Simulation summary

orthorhombic Sn2GeSiTe8 (Pmmm) by GGA-PBE => N(E) within ~0.4 eV of E_F 0.822 states/eV per atom
C15 ScAl2 (Fd-3m) by GGA-PBE => mean atomic volume 18 A^3/atom
Ru3Rh (Pm-3m), +1% biaxial strain in the (110) plane by PBEsol+SOC => N(E) within ~0.2 eV of E_F 0.972 states/eV per atom, mean carrier speed at the Fermi energy 6.089 10⁵ m/s
trigonal Ga2SeS (P3m1), +1% uniaxial strain along [1-100] by HSE06@PBE => calculated band-gap energy 1.8 eV
trigonal Cr5Fe3O14 (P31m) by PBE+U => largest atomic spin magnetic moment 3.770 Bohr magnetons
CuAu-ordered Ga2AsSb (P-4m2) by PET-OMat-S (machine-learned potential) => Hill shear modulus 32.84 GPa, E_VRH 81.19 GPa, C11 100.2 GPa, C12 18.50 GPa, C13 35.87 GPa, C33 81.13 GPa
monoclinic AlBSb2 (C2/m) by DFT-LDA => calculated band-gap energy 0.0 eV
tetragonal HfWO5 (I4mm) by DFT-LDA => electron band mass 0.42 m_e
hexagonal KScSiO4 (P63) by SCAN => mean atomic volume 17 A^3/atom
cubic Li2Fe3B (P4332) by GGA-PBE => net magnetic moment μ 0.9 μB per atom
TiBiFe2O6 (R3) by GGA-PBE => formation energy from the elements -1.7 eV per atom
Sc3InAlN5 (C2/c) by GGA-PBE (remark: doubtful) => hole conductivity effective mass (directional harmonic mean) 0.481 m_e
tetragonal TaOsAuZn (P4mm), at 8 GPa by GGA-PBE => N(E) within ~0.2 eV of E_F 0.648 states/eV per atom, mean carrier speed at the Fermi energy 3.307 10⁵ m/s
hexagonal Ge3Si3N8 (P-6) by GGA-PBE => mean atomic volume 12 A^3/atom
Pb4SSeTe2 (P2/m) by GGA-PBE => a-axis lattice constant 7.761 Å, lattice parameter b 4.481 Å, lattice constant c 7.766 Å, ρ 7.791 g cm⁻³, mean nearest-neighbor separation 3.115 Å, conventional unit cell angle β 109.5 degrees
rock-salt NaF (Fm-3m) by GW (G0W0@PBE) => calculated band-gap energy 10.7 eV [experiment: band gap 11.5 eV (approximate value)]
InSe, sheet, -1.5% biaxial strain in its plane by PW91 => hole conductivity effective mass (directional harmonic mean) 4.630 m_e
CuPt-ordered In2AsSb by GGA-PBE => ρ 5.369 g cm⁻³, mean nearest-neighbor separation 2.729 Å, a-axis lattice constant 4.533 Å, lattice constant c 22.23 Å, average In-site bond length (4 nearest neighbors) 2.778 Å
monoclinic Co7ZnO8 (Cm) by PBE+U => formation energy from the elements -1.4 eV per atom
tetragonal Na2Au (I4/mcm) by GGA-PBE => lowest q = 0 optical phonon frequency ν_opt (minus sign if imaginary) 64.58 cm⁻¹
zinc-blende GaN (F-43m), -1.2% biaxial strain in the (001) plane by GW (G0W0@PBE) => calculated band-gap energy 3.0 eV [experiment: unstrained GaN (cubic, F-43m): band gap 3.3 eV]
WMoTe4, isolated sheet by optB86b-vdW => ionization potential (IP) 5.0 eV
hexagonal LiNbNCl (P-6m2), at 12 GPa by GGA-PBEsol => a-axis lattice constant 2.964 Å, lattice constant c 12.16 Å, ρ 5.362 g cm⁻³, mean nearest-neighbor separation 2.236 Å, shortest Nb nearest-neighbour distance 2.132 Å, d_max from Nb to its first coordination shell 2.524 Å
cubic CaMgFeH6 (F-43m) by DFT-LDA => electron band mass 0.85 m_e